Calculated properties

Calculations on HfRu2RhIn2 (P4/mmm) with r²SCAN yield a volume of 16.6 Å³ per atom.